Computed values

[GGA-PBEsol] monoclinic HfZr3N4 (space group C2/m), under uniaxial strain of -1.5% in the [100] direction: density of states within about 0.2 eV of the Fermi energy = 0.310 states/eV per atom, E(ε) − E(0) = 2.913 meV atom⁻¹, applied uniaxial stress (σ > 0 for tension) = -5.060 GPa
[TM] tetragonal Ti3MoAl2 (space group P4/mmm), P = 8 GPa: density of states within about 0.2 eV of the Fermi energy = 0.644 states/eV per atom